Simulation summary

Within WC, Sc4PAsBi2 [P2/m] (+5.4% shear strain between [010] and [001]) is found to have a near-Fermi-level density of states (DOS, window half-width ≈ 0.2 eV) of 0.297 states/eV per atom.

Sr$_2$CsO$_6$I [No. 146] was studied in SevenNet-0 (machine-learned potential), where its volume per atom equals 18.4 Å^3/atom.

Within r2SCAN, alpha-B (-1.2% isotropic strain within the (0001) plane) is found to have a softest optical mode frequency at q = 0 (negative if unstable) of 490.0 cm^-1, a mean clamped-ion dielectric constant of 9.063 and a direction-averaged n(0) of 3.010. As measured, unstrained B (beta-rhombohedral, R-3m) has an electronic permittivity of 8.4 (polycrystal, short-wavelength side of the 21 um absorption band). As measured, unstrained B (phase not stated) has a refractive index of 3.4.

CuCdZnO3 [P-3m1] was studied in PBEsol, where its softest optical mode frequency at q = 0 (negative if unstable) equals -115.8 cm^-1.

Within r2SCAN, Sn$_2$NiSrSi [No. 107] is found to have a near-Fermi-level density of states (DOS, window half-width ≈ 0.2 eV) of 0.297 states/eV per atom.

Co$_2$AgBO$_4$ [No. 121] was studied in PBEsol (remark: not the ground state; without LO-TO splitting), where its top zone-centre optical mode equals 883 cm^-1.

AuCdSr$_2$ [No. 38] was studied in MS-B86bl (remark: doubtful: it includes the strain energy of another functional's geometry), where its formation energy from the elements equals -0.51 eV per atom.

ZnCu$_2$I$_4$ [No. 111] was studied in HSE06, where its formation energy from the elements equals -0.60 eV per atom.

AuPd$_2$Zr [No. 139] was studied in AM05, where its near-Fermi-level density of states (DOS, window half-width ≈ 0.2 eV) equals 0.326 states/eV per atom and its avg. Fermi velocity v$_F$ equals 5.891 10⁵ m/s.

Within HSE06, Sc2HfAlC [P4/mmm] (remark: doubtful: it includes the strain energy of another functional's geometry) is found to have a formation energy from the elements of -0.69 eV per atom.

Within r2SCAN, InAl4PAs4 [Imm2] is found to have a formation energy from the elements of -0.59 eV per atom.

Within r2SCAN+D3(BJ), InPtV$_6$ [No. 200] is found to have a formation energy from the elements of -0.19 eV per atom.